Calculated properties

| crystal | space group | case | theory | result | experiment |
|---|---|---|---|---|---|
| 3R-MoSe2 | - | - | optB88-vdW | computed lowest direct bandgap 1.457 eV | MoSe2 (2H, P63/mmc): smallest direct gap = 1.69 eV (single crystal, 77 K, A exciton series limit, E perpendicular to c, exciton absorption series) |
| tetragonal MgBeGe2P4 | I-4 | +2% equibiaxial strain in (110) | r2SCAN | computed lowest direct bandgap 1.449 eV | - |
| trigonal MgCd4Hg3S8 | P3m1 | - | HISS | computed lowest direct bandgap 1.731 eV | - |
| monoclinic Cd6Te5Se | Cm | +0.75% equibiaxial strain in (010) | SCAN | computed lowest direct bandgap 0.710 eV | - |
| hexagonal BaNiO3 | P63mc | +2% equibiaxial strain in (0001) | HSE06 | computed lowest direct bandgap 3.190 eV | - |
| cubic NaYOsH6 | F-43m | P = 8 GPa | PBEsol | computed lowest direct bandgap 2.944 eV | - |
| tetragonal Ba2GeO4 | I4/mmm | [001] axis strained uniaxially by -1% | HISS | computed lowest direct bandgap 5.761 eV; E_strain 0.645 meV atom⁻¹; uniaxial tensile stress (negative in compression) -1.447 GPa | - |
| monoclinic Sc2CuAgSe4 | Cm | P = 6 GPa | HSE06 | computed lowest direct bandgap 1.611 eV | - |